DFT results

AgInZr (F-43m) / DFT-LDA / bulk modulus 113 GPa
Cu₆InRh₃Sn₂ (C2/m) / vdW-DF-cx / density of states within about 0.4 eV of the Fermi level 0.379 states/eV per atom
CoMoSi (P-62m) / AM05 / volume 12.3 Å³ per atom
GaSnZn₅ (P4/mmm) / HSE06 hybrid DFT / density of states within about 0.2 eV of the Fermi level 0.315 states/eV per atom / elastic constant C11 82.07 GPa / elastic constant C12 32.14 GPa / elastic constant C13 57.86 GPa / elastic constant C33 48.10 GPa / elastic constant C44 -24.21 GPa
AgInSc₂ (P4/mmm) / HSE12 (remark: doubtful) / mean Fermi velocity 6.059 10⁵ m/s
Lu₂O₄Sr (Fd-3m), cell parameters taken from CaLu₂O₄ / HSE06 hybrid DFT / computed band gap 5.17 eV
I₃NaV (P6₃/mmc) / DFT (PBEsol) (remark: not the ground state; without LO-TO splitting) / highest zone-center phonon 248 cm⁻¹
CaCdAsH (P63mc), +1% uniaxial strain along [11-20] / B1WC / computed smallest direct gap 2.001 eV / energy relative to the unstrained cell 0.503 meV/atom / uniaxial stress, positive in tension 0.875 GPa